Computed values

compound & case & theory & remark & energy relative to the polar orthorhombic Pca2_1 film [meV per formula unit] \\
\hline
calcium-doped HfO$_2$, monoclinic P21/c polymorph, 3.12% cation-site substitution, 1.56% of O sites vacant as compensation & film constrained in plane to the (111) net of the polar phase, biaxially strained by -2%, own lowest-energy orientation, alloy modeled by one Hf$_{31}$CaO$_{63}$ SQS & LDA & not checked against measurements; the monoclinic phase is strongly distorted & 24.7 \\